Calculated properties

- reduced-density amorphous InGaZnO4 (ρ = 5.24 g cm⁻³), H atom (of a hydroxyl; nearest O at 0.967 and 2.29 Å; its O has In at 2.12 Å (which has 5 O), Zn at 2.19 Å (5 O), In at 2.32 Å (5 O)) at interstitial H (charge -1; as a hydroxyl; nearest metals Zn at 2.4 Å, In at 2.7 Å, Zn at 2.8 Å, In at 2.9 Å and In at 2.9 Å): LAK on r2SCAN geometries (remark: such values missed their lab check, which had only other elements; a learned potential made the glass; it may ionize in a larger cell; metals trap two of the electrons, and in HSE06 such forms are almost never as stable as charge +1) ²H quadrupole coupling constant C_Q 0.294 MHz, asymmetry parameter of the nuclear quadrupole interaction 0.03